{"compound": "gallium mononitride", "system": "O_N–V_Ga complex, net spin 1 μB at charge -1 and 0 μB at charge -2", "method": "HISS", "remark": "this method missed its lab check", "E(-/2-) - E_VBM [eV]": 2.28, "E_CBM - E(-/2-) [eV]": 1.78}
{"compound": "aluminium nitride", "system": "Be_Al–V_N complex, in its lowest form at each charge", "method": "HSE06 hybrid DFT", "remark": "not checked against measurements", "E(+/0) - E_VBM [eV]": 1.68, "pressure coefficient of the energy separation from the VBM up to the (+1/0) level [meV/GPa]": -24, "d(EC − ET)/dp, +1/0 level [meV/GPa]": 68}
{"compound": "rhombohedral dibismuth tritelluride", "system": "W_Bi center", "method": "HSE06 hybrid DFT", "remark": "spin-orbit coupling matters here, and is left out; less sure for a partly filled d or f shell; a charge may not be stable; this method missed its lab check", "E(3+/+) - E_VBM [eV]": 0.02, "E_CBM - E(3+/+) [eV]": 0.84}
{"compound": "Ge4SeS3", "space_group": "P-1", "system": "Ti on Ge's site, an ordered alloy, on the 2i site with 3 S neighbours at a mean 2.44 Å", "method": "r2SCAN+rVV10 with HSE06 band edges", "remark": "less sure for a partly filled d or f shell; this method missed its lab check", "E(+/0) - E_VBM [eV]": 0.67, "E_CBM - E(+/0) [eV]": 0.95}
{"compound": "zinc monoxide", "system": "N_O–Hᵢ complex, net spin 1 μB at charge +1 and 0 μB at charge 0, in a metastable form at charge 0", "method": "HSE06 hybrid DFT", "E(+/0) - E_VBM [eV]": 0.46, "E_CBM - E(+/0) [eV]": 2.09}
{"compound": "ordered AlSb₀.₁₂₅As₀.₈₇₅", "space_group": "F-43m, cubic", "system": "S_Sb center, an ordered alloy", "method": "r2SCAN with HSE06 band edges + a hydrogenic model with r2SCAN's band mass", "remark": "this method missed its lab check", "E(+/0) - E_VBM [eV]": 1.62, "E_CBM - E(+/0) [eV]": 0.03}
{"compound": "1T-hafnium(IV) sulfide", "space_group": "P-3m1, trigonal", "system": "B_S center", "method": "HSE06 hybrid DFT", "E(3+/+) - E_VBM [eV]": 1.12, "E_CBM - E(3+/+) [eV]": 0.75}
{"compound": "alpha-quartz SiO2", "space_group": "P3221", "system": "interstitial Cr", "method": "DD-RSH-CAM", "remark": "a lower state may be missing; less sure for a partly filled d or f shell; a charge may not be stable; the host's gap may be too wide; this method missed its lab check", "E(0/-) - E_VBM [eV]": 9.39, "E_CBM - E(0/-) [eV]": 1.57, "E_CBM - E(-/2-) [eV]": 1.56, "E_CBM - E(2-/4-) [eV]": 0.18}
{"compound": "Zn on Se's site in free-standing monolayer 2H-WSe2", "method": "dielectric-dependent range-separated hybrid r2SCAN", "remark": "such values missed their lab check", "E(-/2-) - E_VBM [eV]": 2.73, "E_CBM - E(-/2-) [eV]": -0.15, "CTL (-1/-2) w.r.t. vacuum [eV]": -3.04}
{"compound": "gallium(III) antimonide", "system": "Ir_Ga center", "method": "G0W0@r2SCAN + r2SCAN+rVV10 relaxation energies", "remark": "an unsure finite-size correction; spin-orbit coupling matters here, and is left out; less sure for a partly filled d or f shell; not converged with the cell's size; not checked against measurements", "E(0/-) - E_VBM [eV]": 0.65}
{"compound": "bixbyite In2O3", "space_group": "Ia-3", "system": "Ag on In's site, on the In site with 6 O neighbours at a mean 2.19 Å, net spin 1 μB at charge +1 and 0 μB at charge 0, in a metastable form at charge +1", "method": "r2SCAN meta-GGA", "remark": "this method missed its lab check", "E(+/0) - E_VBM [eV]": 0.41, "E_CBM - E(+/0) [eV]": 1.26}
{"compound": "InAl7N8", "space_group": "Cm", "system": "Ba on Al's site, an ordered alloy, on the 2a site with 4 N neighbours at a mean 1.91 Å", "method": "HSE06 hybrid DFT", "remark": "the host's gap may be too narrow; not checked against measurements", "E(0/-) - E_VBM [eV]": 1.35, "E_CBM - E(0/-) [eV]": 3.19}
{"compound": "ordered In₀.₂₅Al₀.₇₅As", "space_group": "P-43m, cubic", "system": "C_Al center, an ordered alloy", "method": "HSE06 hybrid DFT", "remark": "a charge may not be stable; this method missed its lab check", "E(-/2-) - E_VBM [eV]": 2.00, "E_CBM - E(-/2-) [eV]": 0.16}
{"compound": "rutile GeO2", "space_group": "P42/mnm", "system": "Ag on Ge's site, net spin 1 μB at charge 0 and 2 μB at charge -1", "method": "HSE06 hybrid DFT", "E(0/-) - E_VBM [eV]": 1.46, "E_CBM - E(0/-) [eV]": 2.32}
{"compound": "ordered Hf₀.₅Zr₀.₅O₂", "space_group": "P2₁, monoclinic", "system": "Cd_Zr center, an ordered alloy", "method": "DD-RSH-CAM", "E(0/2-) - E_VBM [eV]": 1.88, "E_CBM - E(0/2-) [eV]": 4.84}
{"compound": "silicon carbodiimide nitride", "space_group": "Aea2, orthorhombic", "system": "Sb_C center", "method": "HSE06 hybrid DFT", "remark": "the carriers may be the host's own; a charge may not be stable; the host's gap may be too narrow; this method missed its lab check", "E(+/0) - E_VBM [eV]": 0.69, "E_CBM - E(+/0) [eV]": 5.10}